Simulation summary

We ran phonons alone in r2SCAN, at 300 K on Nb5N6 (P63/mcm, hexagonal) and found that its mean free path of electrons at 300 K in r2SCAN, with any correction for spin-orbit coupling is 1.3 nm and its phonon-limited resistivity at 300 K in r2SCAN, with any correction for spin-orbit coupling is 157.30 μΩ cm.
We ran the Boltzmann equation for a metal (on r2SCAN's electron-phonon coupling, with PBEsol's spin-orbit correction) on BaAuSn (Imm2, orthorhombic) and found that its mean free path of electrons at 300 K in r2SCAN, with any correction for spin-orbit coupling is 13.4 nm, its phonon-limited resistivity at 300 K is 61.39 μΩ cm, its resistivity at 300 K of a square wire 8 nm wide in r2SCAN, with any correction for spin-orbit coupling is 94.6 μΩ cm, its Drude lifetime of the electrons at 300 K in r2SCAN, with any correction for spin-orbit coupling is 18.0 fs, its ratio of the highest to the lowest resistivity by direction in r2SCAN, with any correction for spin-orbit coupling is 2.35 and its phonon-limited resistivity at 300 K along the best direction in r2SCAN, with any correction for spin-orbit coupling is 44.38 μΩ cm.
We ran the Boltzmann equation for a metal (on r2SCAN's electron-phonon coupling, with PBEsol's spin-orbit correction) on Zr4PbC3 (R-3m, rhombohedral) and found that its mean free path of electrons at 300 K in r2SCAN, with any correction for spin-orbit coupling is 6.7 nm, its phonon-limited resistivity at 300 K is 28.25 μΩ cm, its resistivity at 300 K of a square wire 8 nm wide in r2SCAN, with any correction for spin-orbit coupling is 37.2 μΩ cm, its Drude lifetime of the electrons at 300 K in r2SCAN, with any correction for spin-orbit coupling is 11.0 fs, its ratio of the highest to the lowest resistivity by direction in r2SCAN, with any correction for spin-orbit coupling is 2.51 and its phonon-limited resistivity at 300 K along the best direction in r2SCAN, with any correction for spin-orbit coupling is 22.58 μΩ cm.
When SrAg4Ge2 (Cmmm, orthorhombic) is calculated with phonons alone in r2SCAN, at 300 K, the mean free path of electrons at 300 K in r2SCAN, with any correction for spin-orbit coupling is 9.6 nm and the phonon-limited resistivity at 300 K in r2SCAN, with any correction for spin-orbit coupling is 15.59 μΩ cm.